First-principles data

With HSEsol, we obtain for AgCrTiS4 (P2) a computed maximum gap around the Fermi energy of 0.758 eV, a computed occupied-unoccupied gap of 0.758 eV and a highest spin magnetic moment among all atomic sites of 2.901 μ_B.